{"formula": "ZrTiTe4", "sg": "No. 10", "case": "Ni incorporated on the Ti sublattice, 1-in-4 replacement", "xc": "r2SCAN+rVV10", "density of states N(E) averaged over approximately EF ± 0.4 eV [states/eV per atom]": 0.452}
{"formula": "CsCu4S3", "sg": "No. 123", "case": "neutral Cu vacancy, calculated in a cell of 32 atoms", "xc": "HSE06 hybrid DFT", "density of states N(E) averaged over approximately EF ± 0.4 eV [states/eV per atom]": 0.388}